{"formula": "a-InGaZnO₄ (cooling rate 3 K/ps)", "case": "O atom (neighbours Ga at 1.87 Å (which has 4 O), Zn at 1.99 Å (4 O), In at 2.04 Å (5 O)), pristine, quenched model 2, 1 eV broadening, energies calibrated against the measured ZnO peak", "xc": "r2SCAN with a full core hole", "remark": "not checked against measurements; a learned potential made the glass", "O K-edge XANES peak height (absolute cross section, peak 1 of 2) [Mb]": 1.01, "σ_peak (O K-edge, 2nd of 2 peaks) [Mb]": 0.41}
{"formula": "Al(C₃H₆NO₃)(H₂O)₄²⁺ (aq)", "case": "octahedral, singlet, ligand bound by 1 amine N and 1 carboxyl O, protonated at alcohol O; ligand, in any protonation state: L-serinate", "xc": "ωB97M-V/SMD//B3LYP-D4 with 12 explicit outer waters", "total IAO charge on the outer water molecules [e]": 0.67}